Simulation summary

crystal  symmetry  case  functional  result
Cl2Cs2I2Mg  I4/mmm  -  r2SCAN+rVV10  calculated Kane energy EP of the lowest direct interband transition 0.93 eV
CaO6SrTi2  Cmcm  -  r2SCAN meta-GGA  calculated Kane energy EP of the lowest direct interband transition 0.00 eV
Li2O4SiTl2  C2  gap: G0W0, wavelength: 589, thickness: 500  r2SCAN meta-GGA  calculated Kane energy EP of the lowest direct interband transition 0.63 eV
As2Zn  Pna2_1  -  r2SCAN+D4  calculated Kane energy EP of the lowest direct interband transition 2.32 eV; calculated absorption onset offset E_onset − Eg 0.34 eV
CuS3ScSr  Cmcm  -  r2SCAN meta-GGA  calculated Kane energy EP of the lowest direct interband transition 0.01 eV
CsP5  Imm2  -  r2SCAN meta-GGA  calculated Kane energy EP of the lowest direct interband transition 0.01 eV
MgNa2SnTe4  Pc  -  r2SCAN+rVV10  calculated Kane energy EP of the lowest direct interband transition 0.01 eV; calculated absorption onset offset E_onset − Eg 0.37 eV
Cl2NbO  C2  -  r2SCAN+D4  calculated Kane energy EP of the lowest direct interband transition 0.00 eV
FO3Tc  P2_1/c  -  r2SCAN+rVV10  calculated Kane energy EP of the lowest direct interband transition 0.56 eV
As2BaMgO7  P2_1/c  gap: G0W0, wavelength: 205, thickness: 500  r2SCAN+rVV10  calculated Kane energy EP of the lowest direct interband transition 0.11 eV
I2PSbZn4  I-4  gap: G0W0, wavelength: 1550, thickness: 500  r2SCAN+rVV10  calculated Kane energy EP of the lowest direct interband transition 6.74 eV
Cl3FNb2O2  C2  -  r2SCAN+rVV10  calculated Kane energy EP of the lowest direct interband transition 0.02 eV
Cl2InOSc  Cmcm  -  r2SCAN+rVV10  calculated Kane energy EP of the lowest direct interband transition 2.30 eV
N2Sr4Te  C2/m  -  r2SCAN meta-GGA  calculated Kane energy EP of the lowest direct interband transition 0.43 eV; calculated absorption onset offset E_onset − Eg 0.67 eV
AgAlTe2  I-42d  -  r2SCAN+rVV10  calculated Kane energy EP of the lowest direct interband transition 3.53 eV
OTeZr  P4/nmm  -  r2SCAN meta-GGA  calculated Kane energy EP of the lowest direct interband transition 0.00 eV; calculated absorption onset offset E_onset − Eg 0.49 eV
BrInSSn  Pmn2_1  -  r2SCAN meta-GGA  calculated Kane energy EP of the lowest direct interband transition 2.60 eV; calculated absorption onset offset E_onset − Eg 0.24 eV
BaHgS2  Cmc21  -  r2SCAN meta-GGA  calculated Kane energy EP of the lowest direct interband transition 1.80 eV; calculated absorption onset offset E_onset − Eg 0.04 eV
AsSbZn  Pna2_1  -  r2SCAN+D4  calculated Kane energy EP of the lowest direct interband transition 0.87 eV; calculated absorption onset offset E_onset − Eg 0.19 eV
As2HgK4  R-3m  -  r2SCAN+rVV10  calculated Kane energy EP of the lowest direct interband transition 0.00 eV
K3TaSe4  Pnma  -  r2SCAN+rVV10  calculated Kane energy EP of the lowest direct interband transition 0.00 eV
Ba2TiSnO6  Amm2  -  r2SCAN meta-GGA  calculated Kane energy EP of the lowest direct interband transition 1.91 eV
InAlSe2  R3m  -  r2SCAN+rVV10  calculated Kane energy EP of the lowest direct interband transition 2.85 eV; calculated absorption onset offset E_onset − Eg 0.48 eV
Be(OH)F  Pna21  gap: G0W0, wavelength: 157, thickness: 500  r2SCAN+rVV10  calculated Kane energy EP of the lowest direct interband transition 1.60 eV
NaCaBiSe3  Cm  gap: HSE06, wavelength: 1550, thickness: 500  r2SCAN+rVV10  calculated Kane energy EP of the lowest direct interband transition 4.95 eV